{"formula": "strontium zincate", "sg": "Pnma, no. 62", "case": "at a pressure of 4 GPa", "xc": "r2SCAN", "remark": "without LO-TO splitting", "top optical phonon [cm-1]": 668}
{"formula": "iron aluminum germanide (Fe4Al3Ge)", "sg": "P4/mmm, no. 123", "xc": "PBEsol", "remark": "without LO-TO splitting", "top optical phonon [cm-1]": 356}